DFT results

Crystal & Space group & Theory & Result \\
\hline
NdRu2P2 & I4/mmm & r2SCAN & plasma frequency 4.74 eV; rms Fermi velocity 6.28 ×10⁵ m/s; resistivity times mean free path 14.0 ×10⁻¹⁶ Ω m²; lowest plasma frequency 4.00 eV; highest plasma frequency 5.96 eV; resistivity times mean free path along best axis 9.28 ×10⁻¹⁶ Ω m² \\
Zn3Ga2Al3 & Cmcm & r2SCAN & plasma frequency 7.91 eV; rms Fermi velocity 11.2 ×10⁵ m/s; resistivity times mean free path 9.30 ×10⁻¹⁶ Ω m²; lowest plasma frequency 6.76 eV; highest plasma frequency 8.91 eV; resistivity times mean free path along best axis 7.56 ×10⁻¹⁶ Ω m² \\
intermetallic Mg$_{6}$Rh$_{2}$Pt & #136 & r2SCAN & plasma frequency 4.43 eV; rms Fermi velocity 5.26 ×10⁵ m/s; resistivity times mean free path 14.4 ×10⁻¹⁶ Ω m²; lowest plasma frequency 4.19 eV; highest plasma frequency 4.54 eV; resistivity times mean free path along best axis 13.8 ×10⁻¹⁶ Ω m² \\
niobium vanadium iron boride Nb$_{2}$VFe$_{5}$B$_{2}$ & #127 & r2SCAN & plasma frequency 2.59 eV; rms Fermi velocity 2.73 ×10⁵ m/s; resistivity times mean free path 22.4 ×10⁻¹⁶ Ω m²; lowest plasma frequency 1.37 eV; highest plasma frequency 4.05 eV; resistivity times mean free path along best axis 10.0 ×10⁻¹⁶ Ω m² \\
Sr2Cu3Zn2 & C2/m & r2SCAN & plasma frequency 4.90 eV; rms Fermi velocity 6.05 ×10⁵ m/s; resistivity times mean free path 13.9 ×10⁻¹⁶ Ω m²; lowest plasma frequency 3.31 eV; highest plasma frequency 5.58 eV; resistivity times mean free path along best axis 11.0 ×10⁻¹⁶ Ω m² \\
magnesium silver aluminum germanide Mg$_{3}$AgAl$_{3}$Ge$_{2}$ & #189 & r2SCAN & plasma frequency 4.35 eV; rms Fermi velocity 7.09 ×10⁵ m/s; resistivity times mean free path 19.1 ×10⁻¹⁶ Ω m²; lowest plasma frequency 4.28 eV; highest plasma frequency 4.39 eV; resistivity times mean free path along best axis 18.4 ×10⁻¹⁶ Ω m² \\
LaPtO3 & P21/m & r2SCAN & plasma frequency 1.19 eV; rms Fermi velocity 1.91 ×10⁵ m/s; resistivity times mean free path 68.9 ×10⁻¹⁶ Ω m²; lowest plasma frequency 0.76 eV; highest plasma frequency 1.60 eV; resistivity times mean free path along best axis 40.8 ×10⁻¹⁶ Ω m² \\
barium gold antimonide BaAuSb & #109 & r²SCAN+rVV10 & plasma frequency 0.59 eV; rms Fermi velocity 3.84 ×10⁵ m/s; resistivity times mean free path 661 ×10⁻¹⁶ Ω m²; lowest plasma frequency 0.52 eV; highest plasma frequency 0.72 eV; resistivity times mean free path along best axis 560 ×10⁻¹⁶ Ω m² \\
intermetallic Ti$_{4}$V$_{2}$In$_{5}$ & #10 & r2SCAN & plasma frequency 1.42 eV; rms Fermi velocity 2.17 ×10⁵ m/s; resistivity times mean free path 57.5 ×10⁻¹⁶ Ω m²; lowest plasma frequency 1.13 eV; highest plasma frequency 1.61 eV; resistivity times mean free path along best axis 48.0 ×10⁻¹⁶ Ω m² \\
intermetallic Mg$_{12}$InSn$_{3}$ & #123 & r2SCAN & plasma frequency 6.28 eV; rms Fermi velocity 9.97 ×10⁵ m/s; resistivity times mean free path 13.0 ×10⁻¹⁶ Ω m²; lowest plasma frequency 5.90 eV; highest plasma frequency 6.47 eV; resistivity times mean free path along best axis 12.2 ×10⁻¹⁶ Ω m² \\
intermetallic YHf$_{2}$Ir$_{3}$ & #123 & r2SCAN & plasma frequency 3.61 eV; rms Fermi velocity 3.53 ×10⁵ m/s; resistivity times mean free path 15.1 ×10⁻¹⁶ Ω m²; lowest plasma frequency 2.97 eV; highest plasma frequency 3.89 eV; resistivity times mean free path along best axis 13.3 ×10⁻¹⁶ Ω m² \\
intermetallic Ba$_{8}$Pd$_{3}$Au & #166 & r²SCAN+rVV10 & plasma frequency 2.22 eV; rms Fermi velocity 3.80 ×10⁵ m/s; resistivity times mean free path 40.6 ×10⁻¹⁶ Ω m²; lowest plasma frequency 2.16 eV; highest plasma frequency 2.24 eV; resistivity times mean free path along best axis 39.8 ×10⁻¹⁶ Ω m² \\
intermetallic Ti$_{12}$ZnAl$_{3}$ & #123 & r2SCAN & plasma frequency 2.42 eV; rms Fermi velocity 1.98 ×10⁵ m/s; resistivity times mean free path 18.3 ×10⁻¹⁶ Ω m²; lowest plasma frequency 2.31 eV; highest plasma frequency 2.61 eV; resistivity times mean free path along best axis 16.4 ×10⁻¹⁶ Ω m² \\
HfV4Mn5 & P4/mmm & r2SCAN & plasma frequency 3.91 eV; rms Fermi velocity 3.46 ×10⁵ m/s; resistivity times mean free path 13.6 ×10⁻¹⁶ Ω m²; lowest plasma frequency 2.16 eV; highest plasma frequency 4.54 eV; resistivity times mean free path along best axis 10.3 ×10⁻¹⁶ Ω m² \\
MnRuRhSb & F-43m & r2SCAN & plasma frequency 4.05 eV; rms Fermi velocity 5.08 ×10⁵ m/s; resistivity times mean free path 18.2 ×10⁻¹⁶ Ω m²; spin polarisation of current 92 % \\
intermetallic Sr$_{5}$AgGa$_{2}$ & #140 & r2SCAN & plasma frequency 1.93 eV; rms Fermi velocity 2.86 ×10⁵ m/s; resistivity times mean free path 41.2 ×10⁻¹⁶ Ω m²; lowest plasma frequency 1.87 eV; highest plasma frequency 1.95 eV; resistivity times mean free path along best axis 40.5 ×10⁻¹⁶ Ω m² \\
intermetallic HfCu$_{9}$In$_{2}$ & #166 & r2SCAN & plasma frequency 4.38 eV; rms Fermi velocity 4.44 ×10⁵ m/s; resistivity times mean free path 12.7 ×10⁻¹⁶ Ω m²; lowest plasma frequency 4.17 eV; highest plasma frequency 4.48 eV; resistivity times mean free path along best axis 12.4 ×10⁻¹⁶ Ω m² \\
hafnium niobium phosphide Hf$_{2}$Nb$_{3}$P$_{2}$ & #12 & r2SCAN & plasma frequency 3.28 eV; rms Fermi velocity 3.99 ×10⁵ m/s; resistivity times mean free path 19.4 ×10⁻¹⁶ Ω m²; lowest plasma frequency 3.24 eV; highest plasma frequency 3.32 eV; resistivity times mean free path along best axis 17.7 ×10⁻¹⁶ Ω m² \\
intermetallic ScCo$_{4}$Al$_{3}$ & #123 & r2SCAN & plasma frequency 3.29 eV; rms Fermi velocity 5.37 ×10⁵ m/s; resistivity times mean free path 25.0 ×10⁻¹⁶ Ω m²; lowest plasma frequency 2.44 eV; highest plasma frequency 3.65 eV; resistivity times mean free path along best axis 20.8 ×10⁻¹⁶ Ω m² \\
intermetallic ScZr$_{2}$Pd$_{9}$ & #123 & r2SCAN & plasma frequency 3.56 eV; rms Fermi velocity 8.26 ×10⁵ m/s; resistivity times mean free path 33.0 ×10⁻¹⁶ Ω m²; lowest plasma frequency 3.37 eV; highest plasma frequency 3.65 eV; resistivity times mean free path along best axis 31.0 ×10⁻¹⁶ Ω m² \\
intermetallic Zr$_{2}$Ru & #63 & r2SCAN & plasma frequency 4.11 eV; rms Fermi velocity 4.13 ×10⁵ m/s; resistivity times mean free path 13.6 ×10⁻¹⁶ Ω m²; lowest plasma frequency 3.49 eV; highest plasma frequency 4.45 eV; resistivity times mean free path along best axis 11.3 ×10⁻¹⁶ Ω m² \\
hafnium zirconium iron silicide Hf$_{2}$ZrFe$_{4}$Si$_{4}$ & #71 & r2SCAN & plasma frequency 2.32 eV; rms Fermi velocity 2.61 ×10⁵ m/s; resistivity times mean free path 25.8 ×10⁻¹⁶ Ω m²; lowest plasma frequency 1.95 eV; highest plasma frequency 2.53 eV; resistivity times mean free path along best axis 22.2 ×10⁻¹⁶ Ω m² \\
intermetallic Ag$_{4}$Au$_{3}$Sn$_{2}$ & #12 & r2SCAN & plasma frequency 6.20 eV; rms Fermi velocity 10.1 ×10⁵ m/s; resistivity times mean free path 13.6 ×10⁻¹⁶ Ω m²; lowest plasma frequency 5.59 eV; highest plasma frequency 6.51 eV; resistivity times mean free path along best axis 12.4 ×10⁻¹⁶ Ω m² \\
RhCaAsF & #129 & r2SCAN & plasma frequency 3.22 eV; rms Fermi velocity 3.87 ×10⁵ m/s; resistivity times mean free path 20.5 ×10⁻¹⁶ Ω m²; lowest plasma frequency 0.24 eV; highest plasma frequency 3.94 eV; resistivity times mean free path along best axis 13.7 ×10⁻¹⁶ Ω m² \\